HSE06+D3 run on CB4Cl6O [R3m, No. 160] (remark: doubtful) finished: m_h* (harmonic average over directions) = 4.351 m_0
PBEsol+D3(BJ) run on germanium diselenide (GeSe2) [P3121, No. 152] finished: m_h* (harmonic average over directions) = 0.546 m_0
rVV10 run on CO2 [P42/mnm], at 0.5 GPa (remark: doubtful) finished: m_h* (harmonic average over directions) = 2.915 m_0
vdW-DF2 run on ordered In0.75Ga0.25Se0.75S0.25 [R3m, No. 160], +3.6% shear strain between [11-20] and [0001] finished: m_h* (harmonic average over directions) = 0.134 m_0
PBEsol+D3(BJ) run on LuI3 [P63/m], +1.8% shear strain between [0001] and [11-20] finished: m_h* (harmonic average over directions) = 0.450 m_0
rev-vdW-DF2 run on RhTeCl [C2/m, No. 12] finished: m_h* (harmonic average over directions) = 1.008 m_0
PBEsol run on MgCd3Se4 [R3m] finished: m_h* (harmonic average over directions) = 0.220 m_0
PBEsol run on PbMnZnF6 [P312, No. 149] (remark: doubtful) finished: m_h* (harmonic average over directions) = 5.092 m_0
r²SCAN run on Ti2PtNiGe2 [R3m, No. 160] finished: m_h* (harmonic average over directions) = 0.922 m_0, polycrystalline shear modulus in the Voigt-Reuss-Hill approximation = 76.09 GPa, Young's modulus (Voigt–Reuss–Hill average) = 197.3 GPa, elastic modulus C11 = 267.3 GPa, elastic modulus C12 = 112.4 GPa
LMBJ run on P2-sodium cobalt oxide, +3% shear strain between [1-100] and [0001] (remark: doubtful) finished: m_h* (harmonic average over directions) = 3.735 m_0
r²SCAN run on K3TaSeTe3 [Cm, No. 8], Cm order with 44% unlike pairs finished: m_h* (harmonic average over directions) = 0.784 m_0, ΔE relative to the R3m configuration = 5.380 meV per atom
vdW-DF3-opt1 run on strontium trisulfide (SrS3) [Aea2, No. 41], -2.4% biaxial strain in the (001) plane finished: m_h* (harmonic average over directions) = 0.776 m_0